Simulation summary

Within HISS, W substituting for Hf (WHf) in ferroelectric orthorhombic HfO2 (spin-polarized, total moment 2 μB at charge state 0 and 3 μB at charge state -1) (remark: a lower electronic state was found; such values missed their lab check) is found to have a relaxation energy (charge 0, from the geometry of charge -1) of 1.50 eV, a Huang Rhys factor (charge 0, from the geometry of charge -1) of 45, an effective phonon energy (charge 0, along the 0/-1 configuration coordinate) of 29 meV, a relaxation energy (charge -1, from the geometry of charge 0) of 1.51 eV, a Huang Rhys factor (charge -1, from the geometry of charge 0) of 54 and an effective phonon energy (charge -1, along the 0/-1 configuration coordinate) of 24 meV.